DFT results

Calculations on NaCuHgSnSe4 [I-4] (+2.4% biaxial strain in the (110) plane) with SCAN0 yield a computed direct gap Eg,dir of 1.314 eV. Calculations on Li₂Ga₂STe₃ [C2, no. 5] with r2SCAN+D3(BJ)-ATM yield a computed direct gap Eg,dir of 2.397 eV. With HSE06, we obtain for InAlO3 [R3c] a computed direct gap Eg,dir of 4.191 eV and a direction-averaged hole mass mh (harmonic mean) of 2.768 m_0. Calculations on GaAlAs₂ [P2₁/m, no. 11] with TPSSh yield a computed direct gap Eg,dir of 0.940 eV. With r2SCAN, we obtain for Zn₅STe₄ [Imm2, no. 44] a computed direct gap Eg,dir of 1.485 eV. Calculations on SnHf₄O₉ [C2, no. 5] with HSE06 yield a computed direct gap Eg,dir of 4.711 eV and a direction-averaged hole mass mh (harmonic mean) of 2.212 m_0. With TASK, we obtain for ScAgSe₂ [P3m1, no. 156] (lattice parameters set to ScAgS₂ values) a computed direct gap Eg,dir of 2.168 eV. Calculations on Sr₂CdS₃ [Immm, no. 71] with HSE06 yield a computed direct gap Eg,dir of 3.057 eV.